C49 titanium disilicide (001) (Cmcm), film thickness 7.2 Å by PET-OMAD-S (machine-learned potential) → surface energy σ 1.86 J/m2